## La2ScAlO6 (P4/mmm)
MACE-MPA-0 (machine-learned potential) results
V/N: 12.3 Å³ per atom